Simulation summary

FeSbTe (space group P21/c) / r²SCAN / ε_misfit on InP(001) (best simple lattice match): 7.9 %